Computed values

W3Mo [P2/m], (001) slab, Mo termination above W by r2SCAN meta-GGA → work function φ 4.11 eV
LuAgSn [P-62m], (10-10) slab, a half-occupied layer of LuAgSn termination above Ag by r2SCAN meta-GGA → direction-averaged surface stress (tensile positive) 0.4 N/m
NdSF [P4/nmm], interstitial F, in the growth that favours it most by r2SCAN with HSE06 band edges → energy of formation for net charge +1 with the electron chemical potential at the VBM 1.16 eV, energy of formation for net charge -1 with the electron chemical potential at the VBM 4.43 eV
Zr3O [R32], neutral O-site vacancy, 6c position, (x, y, z) = (0, 0, 0.21), oxygen-rich environment by r2SCAN meta-GGA → formation energy before relaxation 6.15 eV, change in total magnetization 0.0 μB
HZO [P2_1], O interstitial by HSE06 hybrid DFT → (0/2+) defect level above the top of the valence band 0.94 eV, (0/2+) defect level below the bottom of the conduction band 4.79 eV, (2-/0) defect level above the top of the valence band 2.34 eV, (2-/0) defect level below the bottom of the conduction band 3.40 eV
Ca3Ni4In4 [I-43m], (110) slab, a half-occupied layer of Ca termination above In by r2SCAN meta-GGA → surface formation energy 1.03 J m-2
Eu2PI [R-3m], (10-11) slab, a half-occupied layer of I termination above Eu by r2SCAN+rVV10 → work function φ 2.59 eV
GaAl3As4 [P-43m], O substituting for As, under the most favorable growth conditions for the defect by r2SCAN with HSE06 band edges → energy of formation for net charge +1 with the electron chemical potential at the VBM 1.66 eV, energy of formation for net charge 0 with the electron chemical potential at the VBM 2.93 eV, energy of formation for net charge -1 with the electron chemical potential at the VBM 4.21 eV
monoclinic GaAlO3 [C2/m], Ga vacancy by r2SCAN with HSE06 band edges → (+/2+) defect level above the top of the valence band 1.05 eV, (+/2+) defect level below the bottom of the conduction band 4.08 eV, (0/+) defect level above the top of the valence band 1.24 eV, (0/+) defect level below the bottom of the conduction band 3.90 eV, (3-/2-) defect level above the top of the valence band 2.53 eV, (3-/2-) defect level below the bottom of the conduction band 2.61 eV
CoMoTeO6 [P2_12_12], (013) slab, a half-occupied layer of O termination above a half-occupied layer of Te, O (out of CoO2), a half-occupied layer of O, Mo, O, O, a half-occupied layer of O, CoO (out of CoO2), a half-occupied layer of Te, CoO2, a half-occupied layer of O and Mo by r2SCAN+U+rVV10 → unoccupied surface-state position below the conduction band edge 0.28 eV, direction-averaged surface stress (tensile positive) 0.4 N/m
double perovskite La2NiTiO6, neutral O-site vacancy, 4e (0.25, 0.72, 0.46), O-rich environment by r2SCAN+U → change in total magnetization 0.0 μB
Al4Cr2O9 [P-3c1], (10-10) surface, ending in O over Al2O2, from the bulk band edges by HSE06 hybrid DFT → ionization potential (IP) 8.20 eV